Calculations on magnesium dioxide (Pa-3) with HISS yield a lowest zone-centre optic mode frequency (negative when imaginary) of 232.6 cm^-1.
Calculations on AlAsB2P2 (I-4m2) (+1% (001) biaxial strain) with r²SCAN yield an out-of-plane strain ε⊥ for the (001) orientation of -0.555 %.
Calculations on Al2LuSi2 (P-3m1) with PBEsol+D3 yield an electronic density of states near the Fermi level (within about 0.2 eV) of 0.287 states/eV per atom.
With GGA-PBEsol, we obtain for BiLiRb2 (Cmcm) (remark: without LO-TO splitting) a top zone-centre optical mode of 407 cm^-1.
Calculations on cubic perovskite strontium metasilicate (under 10 GPa pressure) with vdW-DF-cx yield a calculated Eg^dir of 3.920 eV.
With HSE12s+SOC, we obtain for In7PbSn (P312) an average volume per atom of 27.3 Å³/atom.
Calculations on In2N (R-3m) with r²SCAN yield an electronic density of states near the Fermi level (within about 0.2 eV) of 0.246 states/eV per atom.
With LDA, we obtain for CaSn4 (I4/mmm) a calculated band gap of 0.00 eV.
Calculations on delafossite CuLaO2 (R-3m) with r²SCAN yield a calculated Eg^dir of 2.791 eV.
Calculations on BrClK2 (P-6m2) with r²SCAN yield a maximum zone-centre vibrational frequency of the computational cell of 154.2 cm^-1 and a mixing energy relative to KCl and KBr in the P63/mmc structure of 9.664 meV per atom.
With MACE-MPA-0+D3(BJ) (machine-learned potential), we obtain for BaSrY2Se6 (Cm) (remark: doubtful: it relaxed to a cell whose proportions differ from the given one's by over 8%) a lowest zone-centre optic mode frequency (negative when imaginary) of 36.39 cm^-1.
With GAM, we obtain for BaRaSe2 (Pmmm) (periodic 3/3 multilayer) an enthalpy of formation of -1.70 eV per atom.
Calculations on AlCl6Ru (R-3m) with PBEsol+SOC (remark: not the ground state) yield a net magnetization of 0.00 μB per atom.
With HSE, we obtain for MoRu2Ti3 (P4/mmm) an enthalpy of formation of -0.67 eV per atom.
With HSE, we obtain for RhTa5 (P4/mmm) an enthalpy of formation of -0.25 eV per atom.
Calculations on Al2Cu2Pd2TiZr (P-4m2) with GGA-PBEsol (remark: without LO-TO splitting) yield a top zone-centre optical mode of 299 cm^-1.
Calculations on CdHgSe3Zn (Cm) with PET-OMat-S (machine-learned potential) (remark: without LO-TO splitting) yield a top zone-centre optical mode of 196 cm^-1.
With BEEF-vdW, we obtain for MgAu2SnSSe3 (Cm) (remark: doubtful: the gap is so narrow that the bands may be inverted) a hole effective mass (harmonic mean over directions) of 0.722 m0.
With HSE, we obtain for PtTeBr2 (P21/m) a calculated Eg^dir of 1.956 eV.
Calculations on MoSi (P4/nmm) with r²SCAN (remark: doubtful) yield a Fermi-surface average of vF of 4.432 10⁵ m/s.
With LDA, we obtain for Hf2PtW3 (R-3m) an electronic density of states near the Fermi level (within about 0.2 eV) of 0.867 states/eV per atom.
Calculations on Cs3LaSc2S6 (Cm) with HISS yield a polycrystalline shear wave velocity of 2.493 km s⁻¹ and a ΘD (elastic) of 272.3 K.
With RS-DDH, we obtain for Cd5OS4 (I-4m2) a calculated band gap of 1.88 eV.
Calculations on Cu2GaScSe4 (I-42m) with r²SCAN yield a conduction-band effective mass of 0.78 m0.
With HSE12s, we obtain for NbSe5V (C2) an average volume per atom of 22.4 Å³/atom.
With PET-OMat-S (machine-learned potential), we obtain for Hf3ZrC4 (I4/mmm) an average volume per atom of 12.7 Å³/atom.
With PET-OMAD-S (machine-learned potential), we obtain for Nb5W3 (P4/mmm) a lowest zone-centre optic mode frequency (negative when imaginary) of 49.30 cm^-1.
Calculations on MgCd3S2Se2 (R3m) with GGA-PBEsol (remark: doubtful) yield a mean electronic dielectric constant ε∞ of 6.407 and a directionally averaged long-wavelength refractive index of 2.531.
Calculations on Cs2Se4TlV (I-42m) (-0.75% [110] uniaxial strain) with AK13 yield a calculated band gap of 2.08 eV.
With r²SCAN, we obtain for HgKPSr (F-43m) an average volume per atom of 28.4 Å³/atom.
With PET-OMAD-S (machine-learned potential), we obtain for Nb2Ru3Ti (P4/mmm) an average volume per atom of 15.0 Å³/atom.
Calculations on In3PtSn8 (Pm-3m) with SevenNet-l3i5 (machine-learned potential) yield a single-crystal elastic constant C11 of 15.51 GPa, a single-crystal elastic constant C12 of 18.15 GPa and a single-crystal elastic constant C44 of -3.00 GPa.